Simulation summary

Crystal & Case & Method & Remark & Result \\
\hline
low-density non-crystalline InGaZnO4 (mass density 5.24 g/cm³) & O atom (bonded to 2 In and 2 Zn at 1.93 to 2.16 Å), defect-free, melt-quenched sample 2 & r2SCAN with semicore states & such values missed their lab check; a learned potential made the glass & C_Q(¹⁷O) 2.24 MHz \\
In-Ga-Zn oxide (amorphous, 3:1:2 metal atomic ratio) & O atom (bonded to 3 In and 1 Zn at 2.09 to 2.31 Å), defect-free, melt-quenched sample 7 & LAK on r2SCAN geometries & such values missed their lab check; a learned potential made the glass & C_Q(¹⁷O) -2.08 MHz \\
amorphous Ga-Zn oxide (Ga:Zn = 1:5) & O atom (bonded to 4 Zn; 2.85 Å from the defect) at an O vacancy holding two H (charge 0; as two H on metals; the missing O was bonded to 2 Ga and 1 Zn; nearest metals Ga at 1.7 Å, Zn at 1.9 Å, Ga at 2.9 Å, Zn at 3.4 Å and Zn at 3.6 Å) & r2SCAN & such values missed their lab check; a learned potential made the glass; includes a lasting rearrangement of the glass & C_Q(¹⁷O) 1.77 MHz; EFG asymmetry parameter η 0.50 \\
a-InGaO (In:Ga = 3:1) & O atom (bonded to 3 In at 2.00 to 2.10 Å), defect-free, melt-quenched sample 2 & r2SCAN with semicore states & such values missed their lab check; a learned potential made the glass & C_Q(¹⁷O) 4.70 MHz \\
In-Ga-Zn oxide (amorphous, 2:1:1 metal atomic ratio) & O atom (bonded to 4 In; 3.43 Å from the defect) at an O vacancy holding one H (charge +1; as H on metal; the missing O was bonded to 3 In and 1 Ga; nearest metals In at 2.0 Å, Ga at 2.0 Å, In at 2.7 Å, In at 3.3 Å and Ga at 3.6 Å) & LAK on r2SCAN geometries & such values missed their lab check; a learned potential made the glass & C_Q(¹⁷O) 3.46 MHz \\
In-Ga-Zn oxide (amorphous, 1:4:1 metal atomic ratio) & O atom (bonded to 1 In and 3 Ga; 3.05 Å from the defect) at an O vacancy (charge 0; the missing O was bonded to 1 In and 2 Ga; nearest metals Ga at 1.3 Å, Ga at 1.7 Å, In at 2.5 Å, Ga at 3.1 Å and Ga at 3.4 Å) & HSE06 on r2SCAN geometries & such values missed their lab check; a learned potential made the glass & C_Q(¹⁷O) 1.81 MHz \\
a-InZnO (In:Zn = 1:1) & O atom (bonded to 3 In and 1 Zn; 3.13 Å from the defect) (the higher in coupling of 2 such) at an O vacancy (charge 0; the missing O was bonded to 2 In and 3 Zn; nearest metals Zn at 1.7 Å, In at 2.0 Å, Zn at 2.2 Å, Zn at 2.6 Å and In at 2.6 Å) & HSE06 on r2SCAN geometries & such values missed their lab check; a learned potential made the glass & C_Q(¹⁷O) -1.95 MHz \\
amorphous In-Ga-Zn oxide (In:Ga:Zn = 5:1:6) & O atom (bonded to 2 In and 2 Zn; 3.88 Å from the defect) at an O vacancy (charge +2; the missing O was bonded to 1 In and 3 Zn; nearest metals Zn at 2.0 Å, In at 2.3 Å, Zn at 2.4 Å, Zn at 2.5 Å and In at 3.6 Å) & r2SCAN & such values missed their lab check; a learned potential made the glass & C_Q(¹⁷O) -3.08 MHz; EFG asymmetry parameter η 0.21 \\
amorphous In-Zn oxide (In:Zn = 5:1) & O atom (bonded to 3 In; 3.54 Å from the defect) at interstitial H (charge -1; as H on metal; nearest metals In at 2.0 Å, In at 2.0 Å, In at 2.7 Å, In at 3.1 Å and In at 3.2 Å) & LAK on r2SCAN geometries & such values missed their lab check; a learned potential made the glass; usually not the lowest form at this charge; includes a lasting rearrangement of the glass & C_Q(¹⁷O) 4.75 MHz \\
In-Ga-Zn oxide (amorphous, 1:2:1 metal atomic ratio) & O atom (bonded to 2 In and 1 Ga; to 1 In, 1 Ga and 1 Zn without the defect; 2.55 Å from the defect) at interstitial H (charge -1; as H on metal; nearest metals Zn at 1.6 Å, Ga at 1.8 Å, In at 3.1 Å, Ga at 3.2 Å and Ga at 3.2 Å) & LAK on r2SCAN geometries & such values missed their lab check; a learned potential made the glass; usually not the lowest form at this charge & C_Q(¹⁷O) 5.37 MHz \\
amorphous In-Ga-Zn oxide (In:Ga:Zn = 2:1:2) & O atom (bonded to 3 In at 2.01 to 2.15 Å), defect-free, quenched sample 4 & HSE06 on r2SCAN geometries & such values missed their lab check; a learned potential made the glass & C_Q(¹⁷O) 4.93 MHz \\
In-Ga-Zn oxide (amorphous, 3:1:1 metal atomic ratio) & O atom (bonded to 3 In and 1 Zn; 2.86 Å from the defect) at an O vacancy holding two H (charge +2; as one H on metal and a hydroxyl; the missing O was bonded to 3 In and 1 Ga; nearest metals Ga at 1.7 Å, In at 2.3 Å, In at 2.6 Å, In at 2.9 Å and In at 3.3 Å) & HSE06 on r2SCAN geometries & such values missed their lab check; a learned potential made the glass; the sign means little, as η is near 1 & C_Q(¹⁷O) 3.67 MHz \\